Simulation summary

## CSi9 in I-4m2, P substituting for Si (site 1 of 5), 1 in 45
DFT-r2SCAN results
ΔE_sub: 0.05 eV

## cuprite red copper oxide(111), 9.8 Å thin film
DFT-PBEsol results
surface energy: 0.90 J/m^2

## LaCu2InO4(010) in C2/m, 3.6 Å thin film
DFT-PBE results
electron affinity (EA): 3.28 eV

## WMoC(001) in P21212, 12.0 Å thin film
DFT-PBEsol results
electronic density of states near the Fermi level (within about 0.2 eV): 0.582 states/eV per atom